MgBeSi2P4 (space group #82), Si-site Sb (site 2 of 2), 1 in 10 by DFT (PBEsol) => substitutional energy 1.82 eV
ZrSe3 (zirconium triselenide) (space group #11), Zr-site Ru, 1 in 8 by rVV10 => substitutional energy 4.56 eV
SrCa3Mg (space group #221), Mg-site Zn, 1 in 6 by DFT (PBEsol) => substitutional energy -0.04 eV
Pt3Ni4Ge4 (space group #156), Pt-site Fe (14-fold site), 1 in 9 by DFT (r2SCAN) (remark: doubtful) => substitutional energy 0.67 eV
D019 MoCo3, Co-site Ta, 1 in 18 by rMS-RPBEl (remark: doubtful: it includes the strain energy of another functional's geometry) => substitutional energy 1.05 eV
LaNiSb (space group P63/mmc), Pb substituting for Sb, 1 in 8 by DFT (PBEsol) => substitutional energy 1.52 eV
Ni5Si (space group #189), Ni-site Ag (next to 9 Ni and 3 Si), 1 in 30 by DFT-LDA (remark: doubtful: it includes the strain energy of another functional's geometry) => substitutional energy 1.39 eV
Ti3S5Te (space group P3m1), Sb substituting for Te, 1 in 4 by r2SCAN+D3(BJ) => substitutional energy 0.90 eV